DFT results

Crystal, Symmetry, System, Method, Electron affinity (EA) [eV]
KSnAs, "P6₃mc, No. 186", "(101̄0) slab, 7.1 Å film", HSEsol, 2.63
La₄Y₂O₉, "C2/m, No. 12", "(1 0 0) slab, 13.5 Å film", WC, 1.37